DFT results

[PBEsol] RuCoNi (P3m1, no. 156) (remark: doubtful: it includes the strain energy of another functional's geometry): formation energy = 0.18 eV/atom
[MACE-MPA-0+D3(BJ) (machine-learned potential)] In6SbAs4P (Cm, no. 8): formation energy = -0.16 eV/atom
[r²SCAN+rVV10] InGa3Se4 (Cm, no. 8) (remark: doubtful: it includes the strain energy of another functional's geometry): formation energy = -0.65 eV/atom
[PBE] Mn3Ir (P6_3/mmc, no. 194): formation energy = -0.17 eV/atom